{"compound": "amorphous indium gallium zinc oxide with an atomic ratio of In:Ga:Zn = 3:1:2", "system": "In atom (bonded to 6 O; 3.95 Å from the defect) at interstitial H (charge -1; as a hydroxyl; nearest metals Ga at 2.3 Å, In at 2.6 Å, In at 2.8 Å, In at 2.8 Å and Ga at 3.0 Å)", "method": "LAK on r2SCAN geometries", "remark": "such values missed their lab check, which had only other elements; a learned potential made the glass; it may ionize in a larger cell; metals trap two of the electrons, and in HSE06 such forms are almost never as stable as charge +1", "quadrupole coupling C_Q of ¹¹⁵In [MHz]": -88}
{"compound": "OH-terminated m-ZrO₂(001) (7.5 bridging OH nm⁻²)", "system": "surface Zr atom (bonded to 6 O, and to O of the adsorbate; 1.1 Å below the adsorbate-free surface's top heavy atom) beside the adsorbed product of the step O-H* + Ti(OiPr)4 → O-Ti(OiPr)3* + iPrOH, coverage 0.93 per nm²", "method": "r2SCAN ΔSCF on r2SCAN+rVV10 geometries", "remark": "its lab check passed, but had no case like this; the product may have lower forms; less sure for a transition metal in a compound", "core-level Zr 3d5/2 binding-energy shift (relative to the substrate's own line) [eV]": -0.12, "initial-state part of the Zr 3d5/2 shift (relative to the substrate's own line) [eV]": -0.22, "final-state (screening) part of the Zr 3d5/2 shift (relative to the substrate's own line) [eV]": 0.10}
{"compound": "gas-phase conversion of WHBr₄ to WH₂Br₃ via protonolysis by H₂ with release of HBr", "method": "ωB97M-V//ωB97X-D3(BJ) (ωB97X-V for some structures)", "Eckart tunneling factor at the highest transition state (100 °C)": 1.3, "Eckart tunneling factor at the highest transition state (200 °C)": 1.2, "Eckart tunneling factor at the highest transition state (300 °C)": 1.1, "Eckart tunneling factor at the highest transition state (400 °C)": 1.1}
{"compound": "adsorbed AlI₃ on Al-terminated Al₃Ti(110) carrying 10.0 pre-adsorbed Cl per nm²", "system": "1.4 nm² cell", "method": "r2SCAN+rVV10//rev-vdW-DF2", "remark": "the same calculation in rev-vdW-DF2 missed its lab check on clean surfaces; the surface itself rearranges; the layer has a lower arrangement that the search missed; may include a further rebuilding of the surface", "adsorption energy (negative if bound) [eV]": -0.96}
{"compound": "a single Ir adatom at a B step (with a triangular microfacet) of fcc Co(111)", "method": "transition-state theory on r2SCAN+rVV10 with RPBE's prefactor", "remark": "this method missed its lab check on barriers; the adatom is metastable, as it's lower once it enters or rearranges the surface; the prefactor is assumed, and may be tenfold off; only a scale, as the barrier is under 3 kT", "rate per path of descending the step by exchange (25 °C) [s⁻¹]": 7e+11, "rate per path of descending the step by exchange (100 °C) [s⁻¹]": 8.6e+11, "rate per path of descending the step by exchange (250 °C) [s⁻¹]": 1.1e+12, "rate per path of descending the step by exchange (400 °C) [s⁻¹]": 1.2e+12}
{"compound": "amorphous indium gallium zinc oxide with an atomic ratio of In:Ga:Zn = 5:1:3", "system": "O atom (bonded to 4 In; 3.57 Å from the defect) at an O vacancy holding one H (charge -1; as H on metal; the missing O was bonded to 3 In and 1 Zn; nearest metals In at 2.0 Å, In at 2.0 Å, Zn at 2.3 Å, In at 2.5 Å and In at 3.7 Å)", "method": "LAK on r2SCAN geometries", "remark": "such values missed their lab check; a learned potential made the glass; it may ionize in a larger cell; metals trap two of the electrons, and in HSE06 such forms are almost never as stable as charge +1", "quadrupole coupling C_Q of ¹⁷O [MHz]": 3.06}
{"compound": "bare tetragonal SrTiO3(001), TiO2-ended", "system": "ordered monolayer of the alcohol C4H10O (R-OH → RO* + H*, R = butyl, H* on a surface anion)", "method": "r2SCAN+rVV10 on rev-vdW-DF2 geometries", "remark": "not checked against measurements; a small difference, which magnifies errors; at one density or more, protons moved, so the layer isn't quite the equation's product", "reaction energy per added molecule (on going from 3.30 to 4.95 per nm², negative if favourable) [eV]": -1.4}
{"compound": "interstitial Ga near the a-HfO₂/a-InGaZn₄O₇ interface", "system": "0.1 Å into the amorphous HfO2 from interface 2, bonded to 5 O at charge +3, bonded to 5 O at charge +1", "method": "HISS", "remark": "one site in one model; the same calculation in HSE06 missed its lab check", "effective correlation energy U (charge +2) [eV]": -2.00}
{"compound": "reaction of adsorbed NH₃ with adsorbed oxygen to form adsorbed NH₂ and adsorbed OH on Al/Cu-terminated η2-CuAl(001), with cell axes ordered b < c < a", "method": "rev-vdW-DF2", "remark": "not checked against measurements", "reaction energy (each species adsorbed separately) [eV]": -0.30}
{"compound": "RuTi", "space_group": "Pm-3m", "system": "O trapped at a vacancy of Ti, O next to 1 Ru and 4 Ti, one Ru atom moved from its own site to a site of Ti, including the vacancy's formation, O taken from O2 gas, removed Ti referred to the pure element", "method": "r²SCAN", "remark": "not checked against measurements", "solution energy (without zero-point energy) [eV]": 1.06, "solution energy (with zero-point energy) [eV]": 1.10}
{"compound": "amorphous Ga-Zn oxide (Ga:Zn = 2:1)", "system": "Zn atom (bonded to 4 O and 1 H; to 5 O without the defect; 1.78 Å from the defect) at an O vacancy holding two H (charge +2; as one H on metal and a hydroxyl; the missing O was bonded to 2 Ga and 2 Zn; nearest metals Ga at 1.7 Å, Ga at 2.3 Å, Zn at 2.4 Å, Zn at 2.5 Å and Ga at 3.5 Å)", "method": "HSE06 on r2SCAN geometries", "remark": "such values missed their lab check; a learned potential made the glass", "quadrupole coupling C_Q of ⁶⁷Zn [MHz]": 12.0}
{"compound": "MoN", "space_group": "Pnma", "system": "dissolved Na, rich limits set by the pure elements or spontaneous vacancies, ignoring other compounds", "method": "RPBE on r2SCAN geometries", "remark": "the same calculation in r2SCAN missed its lab check; the perfect host can distort, which makes this less sure; this route is in doubt", "equilibrium activation energy of diffusion by Mo vacancies, from its most stable site (Mo-rich) [eV]": 2.96, "equilibrium activation energy of diffusion by Mo vacancies, from its most stable site (N-rich) [eV]": 2.52}